{"compound": "Sc2Ba3O6", "space_group": "I4/mmm", "method": "PET-MAD-S 1.6 (machine-learned potential)", "remark": "without LO-TO splitting", "highest optical phonon frequency at Γ [cm⁻¹]": 630}
{"compound": "ScGaK2O4", "space_group": "P2/m", "method": "HSE06 hybrid DFT", "mean distance d_avg of the 6 nearest atoms from the Sc site [Å]": 2.126}